cubic perovskite YAlO3
functional: DFT (PBEsol)
formation energy from the elements: -3.3 eV per atom
measured: YAlO3 (perovskite, Pnma): formation enthalpy -1813.4 kJ/mol (298 K)

Ga3Al3N5P (P3m1)
functional: PET-OMat-S (machine-learned potential)
formation energy from the elements: -0.8 eV per atom

Ga7BN8 (Pm)
functional: DFT-LDA
remark: doubtful: it includes the strain energy of another functional's geometry
formation energy from the elements: -1.0 eV per atom

Ti3Cr3Al2C4 (P3m1)
functional: DFT (PBE)
formation energy from the elements: -0.5 eV per atom

Sr2ZnBi2 intermetallic (Ibam)
functional: PBE+D3
formation energy from the elements: -0.7 eV per atom

Sn2N2S (P63/mmc)
functional: DFT-LDA
remark: doubtful: it includes the strain energy of another functional's geometry
formation energy from the elements: 0.0 eV per atom

cadmium tin oxide (CdSnO3) (Cm)
functional: PBE+D3(BJ)
formation energy from the elements: -1.2 eV per atom

Pb2Si3C3Sn2 (R3m)
functional: DFT-LDA
remark: doubtful: it includes the strain energy of another functional's geometry
formation energy from the elements: 0.4 eV per atom

Pb2ZrTiO6 (Pmm2)
functional: DFT (PBEsol)
formation energy from the elements: -2.5 eV per atom

indium aluminum zinc oxide (InAlZnO4) (R3m)
functional: SCAN
remark: doubtful: it includes the strain energy of another functional's geometry
formation energy from the elements: -2.3 eV per atom

Fe3Co2Ni intermetallic (P-3m1)
functional: DFT (PBE)
formation energy from the elements: 0.0 eV per atom

Sn2Ga2Te5 (P-3m1)
functional: DFT-LDA
remark: doubtful: it includes the strain energy of another functional's geometry
formation energy from the elements: -0.1 eV per atom

SrGeS2 (Pmc21)
functional: DFT (PBE)
remark: doubtful: it includes the strain energy of another functional's geometry
formation energy from the elements: -1.2 eV per atom

Zr10AlGaSn6 intermetallic (P-31m)
functional: PET-MAD-S 1.6 (machine-learned potential)
formation energy from the elements: -0.7 eV per atom

CoAu3Cu2Sn6 (P-3m1)
functional: DFT (PBEsol)
formation energy from the elements: -0.1 eV per atom

FeCo3 intermetallic (P4/mmm)
functional: DFT (PBEsol)
formation energy from the elements: 0.0 eV per atom

Ag2CuSn intermetallic (Pm)
functional: DFT (PBEsol)
formation energy from the elements: 0.0 eV per atom

FeCoNi2 intermetallic (Cmmm)
functional: DFT-LDA
remark: doubtful: it includes the strain energy of another functional's geometry
formation energy from the elements: 0.0 eV per atom

Al4TeSeS2 (Fmm2)
functional: DFT (PBEsol)
formation energy from the elements: -0.4 eV per atom

γ-Nb4N3 (I4/mmm)
functional: DFT-LDA
remark: doubtful: it includes the strain energy of another functional's geometry
formation energy from the elements: -1.4 eV per atom

PdAu2In3 intermetallic (Cmmm)
functional: DFT (PBEsol)
formation energy from the elements: -0.2 eV per atom

beta-LiAl (Fd-3m)
functional: PBEsol+D3(BJ)
formation energy from the elements: -0.2 eV per atom
measured: formation enthalpy -13 kcal/mol (298 K)

Cd2Zn5S6Se (R3m)
functional: DFT-LDA
formation energy from the elements: -0.8 eV per atom

Ca2SiCO6 (R32)
functional: SevenNet-l3i5+D3(BJ) (machine-learned potential)
formation energy from the elements: -2.5 eV per atom